First-principles data

With r²SCAN, we obtain for monoclinic Al₂Mg₂SrN₄ [Cm, #8] a highest phonon frequency of 815 cm-1, a highest longitudinal phonon frequency at gamma of 815 cm-1, a mean phonon frequency of 417 cm-1, a Debye temperature of the mean phonon frequency of 800 K, a widest phonon gap of 0 cm-1 and a zero point energy of 77.6 meV/atom.
Calculations on Mg6GaO8 [Fm-3m] with r²SCAN yield a volume of 9.9 Å³ per atom.